DFT results

At the r2SCAN level, InPt₂Y (#194) shows an In 5p orbital occupancy per atom of 2.1 and an EF-referenced center of mass of the occupied In 5p partial DOS of -3.49 eV. According to r2SCAN, Ga₄RhNi₂Y (#166) has a Ga 4s orbital occupancy per atom of 1.1, an EF-referenced center of mass of the occupied Ga 4s partial DOS of -7.16 eV, a Ga 4p orbital occupancy per atom of 2.3 and an EF-referenced center of mass of the occupied Ga 4p partial DOS of -3.77 eV. At the r2SCAN+rVV10 level, Na4SrBr6 (Cmcm) shows a Br 4p orbital occupancy per atom of 5.8 and a mean energy of the filled bromine 4p states measured from the valence band edge of -1.10 eV. According to r2SCAN, TcMgCeN₃ (#11) has a N 2p orbital occupancy per atom of 4.1 and a mean energy of the filled nitrogen 2p states measured from the valence band edge of -3.63 eV. According to r2SCAN+rVV10, ThAu₂K₂Se₄ (#12) has a K 3p orbital occupancy per atom of 6.0, a mean energy of the filled potassium 3p states measured from the valence band edge of -14.30 eV, an Au 5d orbital occupancy per atom of 9.7, a mean energy of the filled gold 5d states measured from the valence band edge of -3.94 eV, a Th 6d orbital occupancy per atom of 2.4 and a Th 5f orbital occupancy per atom of 0.7. At the r2SCAN level, Ca3La2Ir3O14 (C2/m) shows a La 5d orbital occupancy per atom of 1.1, an EF-referenced center of mass of the occupied La 5d partial DOS of -3.07 eV, a La 4f orbital occupancy per atom of 0.2, an EF-referenced center of mass of the occupied La 4f partial DOS of -1.86 eV, an Ir 5d orbital occupancy per atom of 6.2 and an EF-referenced center of mass of the occupied Ir 5d partial DOS of -4.55 eV. At the r2SCAN level, BaSr3Sn4O12 (Pm) shows an O 2p orbital occupancy per atom of 5.2 and a mean energy of the filled oxygen 2p states measured from the valence band edge of -1.68 eV. According to r2SCAN, RhNiCeSi₂ (#129) has a Rh 4d orbital occupancy per atom of 8.3, an EF-referenced center of mass of the occupied Rh 4d partial DOS of -3.23 eV, a Si 3p orbital occupancy per atom of 2.8 and an EF-referenced center of mass of the occupied Si 3p partial DOS of -3.48 eV. According to r2SCAN, SrAgAl3 (Cmcm) has an Ag 4d orbital occupancy per atom of 9.8, an EF-referenced center of mass of the occupied Ag 4d partial DOS of -5.61 eV, an Al 3p orbital occupancy per atom of 2.5 and an EF-referenced center of mass of the occupied Al 3p partial DOS of -2.79 eV. According to r2SCAN, UMg₃N₄ (#139) has a U 6d orbital occupancy per atom of 2.2, a mean energy of the filled uranium 6d states measured from the valence band edge of -3.98 eV, a U 5f orbital occupancy per atom of 2.7, a mean energy of the filled uranium 5f states measured from the valence band edge of -1.99 eV, a N 2p orbital occupancy per atom of 4.3 and a mean energy of the filled nitrogen 2p states measured from the valence band edge of -2.62 eV. At the r2SCAN level, BiSnTi₄N₂ (#187) shows a Ti 3d orbital occupancy per atom of 2.8, an EF-referenced center of mass of the occupied Ti 3d partial DOS of -2.45 eV, a Sn 5s orbital occupancy per atom of 1.5, an EF-referenced center of mass of the occupied Sn 5s partial DOS of -7.73 eV, a Sn 5p orbital occupancy per atom of 2.9 and an EF-referenced center of mass of the occupied Sn 5p partial DOS of -3.38 eV. According to r2SCAN, V2RhPt8 (C2/m) has a V 3d orbital occupancy per atom of 3.8, an EF-referenced center of mass of the occupied V 3d partial DOS of -2.43 eV, a Rh 4d orbital occupancy per atom of 8.3, an EF-referenced center of mass of the occupied Rh 4d partial DOS of -2.44 eV, a Pt 5d orbital occupancy per atom of 8.9 and an EF-referenced center of mass of the occupied Pt 5d partial DOS of -3.79 eV. According to r2SCAN, Na4CuIn3O8 (C2/m) has an O 2p orbital occupancy per atom of 5.0 and a mean energy of the filled oxygen 2p states measured from the valence band edge of -2.12 eV. According to r2SCAN+U, Rb4PuO5 (I4) has a Rb 4p orbital occupancy per atom of 5.9, a mean energy of the filled rubidium 4p states measured from the valence band edge of -10.39 eV, a Pu 6d orbital occupancy per atom of 1.7, a mean energy of the filled plutonium 6d states measured from the valence band edge of -2.94 eV, a Pu 5f orbital occupancy per atom of 4.7 and a mean energy of the filled plutonium 5f states measured from the valence band edge of -1.95 eV. At the r2SCAN level, La3Pd2Al4 (C2/m) shows an Al 3p orbital occupancy per atom of 2.1 and an EF-referenced center of mass of the occupied Al 3p partial DOS of -1.96 eV. According to r2SCAN, AlLaSi (#187) has a La 5d orbital occupancy per atom of 2.3, an EF-referenced center of mass of the occupied La 5d partial DOS of -2.22 eV, a La 4f orbital occupancy per atom of 0.1, an EF-referenced center of mass of the occupied La 4f partial DOS of -2.09 eV, an Al 3p orbital occupancy per atom of 2.0 and an EF-referenced center of mass of the occupied Al 3p partial DOS of -3.47 eV. At the r2SCAN level, Ni₉La₂Ca (#166) shows a La 5d orbital occupancy per atom of 2.7, an EF-referenced center of mass of the occupied La 5d partial DOS of -2.75 eV, a La 4f orbital occupancy per atom of 0.3, an EF-referenced center of mass of the occupied La 4f partial DOS of -1.84 eV, a Ni 3d orbital occupancy per atom of 8.9 and an EF-referenced center of mass of the occupied Ni 3d partial DOS of -1.90 eV. According to r2SCAN, In₂Rh₃La₅ (#199) has an In 5s orbital occupancy per atom of 1.2, an EF-referenced center of mass of the occupied In 5s partial DOS of -5.80 eV, an In 5p orbital occupancy per atom of 2.1 and an EF-referenced center of mass of the occupied In 5p partial DOS of -1.98 eV. At the r2SCAN level, Ga₂MgGeO₆ (#15) shows a Ge 4p orbital occupancy per atom of 1.0, a mean energy of the filled germanium 4p states measured from the valence band edge of -4.39 eV, an O 2p orbital occupancy per atom of 5.0 and a mean energy of the filled oxygen 2p states measured from the valence band edge of -2.59 eV. According to r2SCAN, Ca₃Si₄P₆ (#11) has a Si 3p orbital occupancy per atom of 2.6, a P 3p orbital occupancy per atom of 4.2 and a mean energy of the filled phosphorus 3p states measured from the valence band edge of -2.94 eV. At the r2SCAN+rVV10 level, C₁₄H₈AgN₅ (#15) shows an Ag 4d orbital occupancy per atom of 9.8, a mean energy of the filled silver 4d states measured from the valence band edge of -2.05 eV, a C 2p orbital occupancy per atom of 2.6, a mean energy of the filled carbon 2p states measured from the valence band edge of -5.68 eV, a N 2p orbital occupancy per atom of 3.5 and a mean energy of the filled nitrogen 2p states measured from the valence band edge of -4.33 eV. At the r2SCAN level, YCu4As2 (P42/mnm) shows an Y 4d orbital occupancy per atom of 2.3, an EF-referenced center of mass of the occupied Y 4d partial DOS of -3.41 eV, a Cu 3d orbital occupancy per atom of 9.7, an EF-referenced center of mass of the occupied Cu 3d partial DOS of -3.53 eV, an As 4s orbital occupancy per atom of 1.6 and an EF-referenced center of mass of the occupied As 4s partial DOS of -12.28 eV. At the r2SCAN+U level, NbMnF₆ (#2) shows a Mn 3d orbital occupancy per atom of 5.1, a mean energy of the filled manganese 3d states measured from the valence band edge of -3.92 eV, a Nb 4d orbital occupancy per atom of 2.5, a mean energy of the filled niobium 4d states measured from the valence band edge of -5.63 eV, a F 2p orbital occupancy per atom of 5.6 and a mean energy of the filled fluorine 2p states measured from the valence band edge of -6.76 eV. At the r2SCAN level, Ag₂Sc (#139) shows a Sc 3d orbital occupancy per atom of 1.9, an EF-referenced center of mass of the occupied Sc 3d partial DOS of -1.94 eV, an Ag 4d orbital occupancy per atom of 9.8 and an EF-referenced center of mass of the occupied Ag 4d partial DOS of -5.25 eV.